r2SCAN predicts that the (100) surface of IrRh3 in I4/mmm (3.8 Å film) has a work function φ of 5.09 eV.

r2SCAN+D3(BJ) predicts that the (100) surface of YZrAs in I4/mmm (4.0 Å film) has a work function φ of 3.46 eV.

PBEsol predicts that IrNi$_2$ (001) in I4/mmm, No. 139 (film 10.3 angstroms in thickness) has a work function φ of 4.98 eV.

mBEEF predicts that NiAl$_2$ (100) in I4/mmm, No. 139 (film 8.0 angstroms in thickness) has a work function φ of 4.76 eV.

HSE06 predicts that the (100) surface of AuAg8 in I4/mmm (17.2 Å film) has a work function φ of 4.06 eV.

r2SCAN predicts that Y$_3$Pd$_2$Al (110) in P4/mmm, No. 123 (film 7.3 angstroms in thickness) has a work function φ of 3.39 eV.

HSE06 predicts that the (110) surface of Sc3Ni2Ga in P4/mmm (6.7 Å film) has a work function φ of 3.66 eV.

HSE12s predicts that CrRh$_5$ (10-10) in P-62m, No. 189 (film 16.0 angstroms in thickness) has a work function φ of 4.15 eV.

HSE06 predicts that the (101) surface of Sc2Rh4Pt2B in I4/mmm (13.8 Å film) has a work function φ of 4.66 eV.

PBEsol gives Zr$_3$Sn (001) in Cmcm, No. 63 (film 5.1 angstroms in thickness) a work function φ of 4.06 eV.

vdW-DF2 gives ZrMoGe (001) in Pnma, No. 62 (film 16.6 angstroms in thickness) a work function φ of 3.90 eV.

AM05 gives SrLa$_2$ (110) in I4/mmm, No. 139 (film 10.6 angstroms in thickness) a work function φ of 1.53 eV.